Simulation summary

formula & space group & system & method & remark & strain normal to the (001) plane [%] \\
\hline
Pb4SnS3Te2 & I4mm & +1.5% biaxial strain in the (001) plane & DFT (LDA) & - & -0.405 \\
Cu$_{2}$NF & P$\bar{4}$m2 & +1.5% isotropic strain within the (001) plane & DFT-PBE & - & -1.047 \\
In$_{3}$GaP$_{4}$ & P$\bar{4}$m2 & +1.6% isotropic strain within the (001) plane & DFT-PBE & - & -1.611 \\
BaMn$_{2}$As$_{2}$ & I4/mmm & -0.5% isotropic strain within the (001) plane & DFT-PBEsol & - & 0.490 \\
Pb2ZrTiO6 & P4mm & -0.8% biaxial strain in the (001) plane & DFT-PBEsol & - & 1.457 \\
Ba$_{2}$TiTaO$_{6}$ & P4/mmm & -3% isotropic strain within the (001) plane & DFT-PBEsol & - & 2.093 \\
VWN2Se2 & P4/mmm & -1.5% biaxial strain in the (001) plane & PBE+D3(BJ) & - & 0.812 \\
CuO & P4$_{2}$/mmc & -2.25% isotropic strain within the (001) plane & DFT-PBE & - & 1.765 \\
Li$_{2}$MnCoP$_{2}$ & P$\bar{4}$m2 & +0.5% isotropic strain within the (001) plane & DFT-PBE & - & -0.402 \\
TaSF2 & P4/mmm & +2% biaxial strain in the (001) plane & DFT-PBEsol & - & -0.238 \\
SnGeC$_{14}$ & P$\bar{4}$m2 & +1% isotropic strain within the (001) plane & DFT-PBE & - & -0.477 \\
InGa$_{2}$N$_{3}$ & I$\bar{4}$m2 & -1% isotropic strain within the (001) plane & DFT-PBEsol & - & 1.131 \\
CoNiSi$_{4}$ & P4/mmm & +1% isotropic strain within the (001) plane & DFT-PBEsol & - & -1.177 \\
L10 NiFe & - & -0.5% isotropic strain within the (001) plane & DFT-PBE & - & 0.482 \\
gamma-Nb$_{4}$N$_{3}$ & I4/mmm & +2% isotropic strain within the (001) plane & DFT-PBEsol & - & -0.877 \\
MoGeSi & I4mm & +2% biaxial strain in the (001) plane & DFT-PBE & - & -0.763 \\
Cu$_{15}$Al$_{4}$ & P4/mmm & -2% isotropic strain within the (001) plane & DFT-r2SCAN & - & 2.648 \\
ZrS & P4/nmm & -1.5% isotropic strain within the (001) plane & DFT (LDA) & - & 1.011 \\
YCoGa$_{5}$ & P4/mmm & +4.5% isotropic strain within the (001) plane & DFT-PBE & - & -2.536 \\
Mn3AgN & P-4m2 & -2% biaxial strain in the (001) plane & DFT-PBEsol & - & 1.182 \\
tetragonal PbTiO3 & P4mm & -1.6% biaxial strain in the (001) plane & DFT-PBEsol & - & 5.835 \\
GeSc$_{2}$Se$_{2}$Te$_{2}$ & I$\bar{4}$m2 & +0.8% isotropic strain within the (001) plane & DFT-r2SCAN & - & -0.176 \\
Pb$_{2}$CdSeTe$_{2}$ & I4mm & +1% isotropic strain within the (001) plane & DFT-r2SCAN & - & -0.360 \\
Hf$_{3}$Nb$_{2}$O$_{10}$ & I4/mmm & +1.2% isotropic strain within the (001) plane & DFT-r2SCAN & - & -0.554 \\
LiCH$_{3}$O$_{3}$ & Pna2$_{1}$ & -0.5% isotropic strain within the (001) plane & PBE+D3(BJ) & - & 0.394 \\
HfZrN$_{2}$ & P4/nmm & -2% isotropic strain within the (001) plane & DFT-PBE & - & 0.812 \\
L10 VIr & P4/mmm & +1.5% isotropic strain within the (001) plane & DFT-PBEsol & - & -1.478 \\
tetragonal HfO$_{2}$ & - & +0.5% isotropic strain within the (001) plane & DFT-PBEsol & - & -0.204 \\
Fe$_{2}$SSe & P4/nmm & +3% isotropic strain within the (001) plane & rev-vdW-DF2 & doubtful & -3.438 \\
CdSn$_{3}$Cu$_{2}$O$_{6}$ & P4mm & -0.75% isotropic strain within the (001) plane & PBE+D3(BJ) & - & 1.025 \\
NaBiTi$_{2}$O$_{6}$ & P4mm & +1.5% isotropic strain within the (001) plane & DFT (LDA) & - & -2.086 \\
MgZn$_{3}$O$_{4}$ & I$\bar{4}$2m & -1.5% isotropic strain within the (001) plane & DFT-PBE & - & 2.136 \\